We ran binary-encounter-Bethe (BEB) theory on Hartree-Fock orbitals with an ωB97M-V threshold on gaseous NbI5 (name: niobium pentaiodide) (remark: not checked against measurements; its ionization threshold is unsure; Hartree-Fock's electronic state may differ from DFT's) and found that its total electron-impact ionization cross section at 10 eV is 0.784 Å², its total electron-impact ionization cross section at 12 eV is 3.42 Å², its total electron-impact ionization cross section at 15 eV is 9.15 Å², its total electron-impact ionization cross section at 20 eV is 17.0 Å², its total electron-impact ionization cross section at 30 eV is 25.3 Å² and its total electron-impact ionization cross section at 50 eV is 29.7 Å².
When a vacuum-separated Hf0.5Zr0.5O2 (111) slab containing 5 cation planes and constructed from the non-centrosymmetric orthorhombic structure (space group Pca2_1) (polar axis c, Hf and Zr in alternate planes, with 1 × (3 O replaced by 2 N) on each face per 45 Å² cell) is calculated with one-shot HSE06 on r2SCAN+rVV10 orbitals and geometries (remark: not checked against measurements), the parent-crystal ΔE vs. bulk monoclinic (P21/c) is 66.1 meV per cation and the ionization energy shift with respect to the bare film (referenced to the bulk band edge, average of both faces) is -0.75 eV.